Calculated properties

TaCu2Al (space group P4/mmm) | HSE06 | computed VBM–CBM gap: 0.00 eV